With HSE, we obtain for trigonal CoF48Na8Ni8Tl7 (P312) a ΔE_f of -2.3 eV/atom.
Calculations on Te2Se (P63mc) with r2SCAN+D4 yield a ΔE_f of 0.0 eV/atom.
With r²SCAN, we obtain for hexagonal BaPd3Zn2 (P6/mmm) a ΔE_f of -0.7 eV/atom.
Calculations on rhombohedral Cu2MgTe2 (R-3m) (spin-restricted) with r2SCAN+rVV10 yield a ΔE_f of -0.4 eV/atom.
Calculations on orthorhombic C2GeZr4 (Cmcm) with r2SCAN+rVV10 yield a ΔE_f of -0.9 eV/atom.
With r²SCAN, we obtain for tetragonal Al8Cr4La (I4/mmm) a ΔE_f of -0.3 eV/atom.
With r²SCAN, we obtain for Na4AlZrSi2O8(PO4) (Cc) a ΔE_f of -2.8 eV/atom.
Calculations on cubic GeNi7Si16 (Fm-3m) with r²SCAN yield a ΔE_f of -0.2 eV/atom.
Calculations on double perovskite Ba2MnMoO6 (Fm-3m) with HSE yield a ΔE_f of -2.5 eV/atom.
With r²SCAN, we obtain for triclinic Bi16O56Sn15Ti (P-1) a ΔE_f of -1.7 eV/atom.
With r²SCAN, we obtain for monoclinic Ag2CdS2Se2Si (C2) a ΔE_f of -0.5 eV/atom.
With HSE, we obtain for WO3 (Pnma) a ΔE_f of -2.1 eV/atom. As measured, WO3 (P21/c) has a formation enthalpy of -200.84 kcal/mol (298 K).
Calculations on orthorhombic CdMg2S3 (Cmc21) with r2SCAN+rVV10 yield a ΔE_f of -1.4 eV/atom.
With r²SCAN, we obtain for monoclinic CsO6UV (P21/c) a ΔE_f of -2.9 eV/atom.
Calculations on cubic FeMg6O8 (Fm-3m) with r2SCAN+U yield a ΔE_f of -2.7 eV/atom.
With r²SCAN, we obtain for LiCoGa5 (P4/mbm) a ΔE_f of -0.1 eV/atom.
Calculations on Sr4Nb5O15 (C2/m) with r²SCAN yield a ΔE_f of -3.1 eV/atom.
Calculations on orthorhombic chromium dioxide (Pnma) with r2SCANh yield a ΔE_f of -2.0 eV/atom. In experiments on CrO2 (TiO2 type), the formation enthalpy is -598 kJ/mol, or -2.07 eV/atom.
Calculations on orthorhombic Ga4Np (Imma) with r²SCAN yield a ΔE_f of -0.4 eV/atom.
Calculations on CuGaOSe (P21/c) with r²SCAN yield a ΔE_f of -1.0 eV/atom.
Calculations on orthorhombic lead zirconate (Amm2) with r²SCAN yield a ΔE_f of -2.7 eV/atom.
Calculations on FeNiSi (Pnma) with r²SCAN yield a ΔE_f of -0.4 eV/atom.
With r²SCAN, we obtain for tetragonal InMgPd6 (I4mm) a ΔE_f of -0.5 eV/atom.
With r²SCAN, we obtain for orthorhombic Be6GaIr5 (Immm) a ΔE_f of -0.6 eV/atom.
Calculations on rhombohedral Sb3Se4 (R-3m) with r2SCAN+rVV10 yield a ΔE_f of -0.2 eV/atom.
Calculations on alpha-lanthanum sulfide with r²SCAN yield a ΔE_f of -2.5 eV/atom. Experimentally, it has a formation enthalpy of -1287 kJ/mol (orthorhombic).
Calculations on monoclinic Al2Ca2Ge3 (C2/m) with r²SCAN yield a ΔE_f of -0.5 eV/atom.
With r²SCAN, we obtain for hexagonal FeIr (P-6m2) a ΔE_f of -0.1 eV/atom.
With r²SCAN, we obtain for hexagonal Ag2NdZn3 (P6/mmm) a ΔE_f of -0.3 eV/atom.
Calculations on orthorhombic CCuLiO3 (Ibca) with r²SCAN yield a ΔE_f of -1.4 eV/atom.
Calculations on Hg3BeTe4 (I-42m) with r²SCAN yield a ΔE_f of -0.3 eV/atom.
Calculations on orthorhombic As4PrTh3 (Cmmm) with r2SCAN+rVV10 yield a ΔE_f of -1.7 eV/atom.